Simulation summary

At the band alignment (HSE06, as a correction to r²SCAN+rVV10) level, perovskite ZrCaS3 (010) (#62) (remark: from the mean of two faces 1.5 eV apart; about 0.9 eV less on a face of like energy) shows a HSE06 conduction band minimum of the most stable surface referenced to the rutile TiO2 CBM of 0.95 eV.